Calculated properties

| Crystal | Symmetry | System | Functional | Remark | Result |
|---|---|---|---|---|---|
| ordered HgS$_{0.2}$Se$_{0.2}$Te$_{0.6}$ | #160 | uniaxial strain ∥ [0001]: +2% | SevenNet-l3i5 (machine-learned potential) | without LO-TO splitting | highest optical phonon frequency at Γ 218 cm^-1 |
| Mg$_2$Rh$_4$AlSi | #123 | - | DFT (PBEsol) | - | mean atomic volume 13.4 A^3/atom |